Q: What does rev-vdW-DF2 give for Hf2 S5 Se3 Sn1 Zr1 in P1, no. 1?
A: The mean atomic volume is 24.2 A^3/atom.

Task: estimate the PBEsol result for chlorine incorporated on the sulfur sublattice (ClS) (4-fold site) in Bi1 Br1 Ca1 S2 in C2/m, no. 12 (substituted fraction x = 1/12).
Answer: energy of substitution 0.03 eV

Task: estimate the rev-vdW-DF2 result for a neutral tellurium-on-titanium antisite (TeTi) (next to 6 Se) in ordered Zr0.5Ti0.5Se1.5Te0.5 in Pm, no. 6 (simulation box of 24 atoms).
Answer: density of states within about 0.4 eV of the Fermi energy 0.278 states/eV per atom

Q: What does r²SCAN+SOC give for a neutral vacancy on the hafnium sublattice (VHf) (next to 2 C and 1 N) in C3 Hf8 N2 in C2/m, no. 12 (relative to the pure elements, supercell of 26 atoms) (remark: doubtful: it includes the strain energy of another functional's geometry)?
A: The formation energy E_f is 3.68 eV.

Task: estimate the r²SCAN result for iron incorporated on the vanadium sublattice (Fe_V) (site 1 of 7) in Mn1 V15 in Cmmm, no. 65 (substituted fraction x = 1/30).
Answer: a-axis length 5.916 Å, lattice parameter b 8.235 Å, lattice constant c 8.464 Å, average distance from the impurity site to the 8 nearest atoms 2.531 Å and volumetric strain based on volume per atom -1.085 %

Task: estimate the r²SCAN result for Mn3 Rh2 Se8 in C2/m, no. 12 (remark: not the ground state).
Answer: density of states within about 0.4 eV of the Fermi energy 0.253 states/eV per atom, DOS spin polarization near E_F 54.85 % and maximum local spin moment 4.461 μ_B

Task: estimate the PBEsol result for chromium incorporated on the cobalt sublattice (CrCo) in Co1 O4 U1 in Imma, no. 74 (substituted fraction x = 1/4).
Answer: a-axis length 6.518 Å, lattice parameter b 6.751 Å, lattice constant c 6.264 Å, average distance from the impurity site to the 6 nearest atoms 1.969 Å and volumetric strain based on volume per atom -0.737 %

Q: What does PBEsol give for Au4 Ta1 in C2/m, no. 12?
A: The density of states within about 0.4 eV of the Fermi energy is 0.655 states/eV per atom.

Task: estimate the r²SCAN result for lead incorporated on the nickel sublattice (PbNi) in Ni2 Si2 Zr1 in I4/mmm, no. 139 (substituted fraction x = 1/10).
Answer: density of states within about 0.4 eV of the Fermi energy 0.429 states/eV per atom

Task: estimate the HSE06 result for Ti substituting for Zr (15-fold site) in MgZr3N in Cmcm (1 in 18).
Answer: energy of substitution 0.46 eV

Task: estimate the r²SCAN result for As1 Ga3 In3 P5 in Pm, no. 6 (remark: doubtful).
Answer: electron band mass 0.13 m₀

Q: What does vdW-DF3-opt1 give for a neutral gold-on-strontium antisite (AuSr) in Au1 F4 Sr1 in I4/mcm, no. 140 (relative to the pure elements, supercell of 24 atoms) (remark: doubtful: it includes the strain energy of another functional's geometry)?
A: The formation energy E_f is 9.99 eV.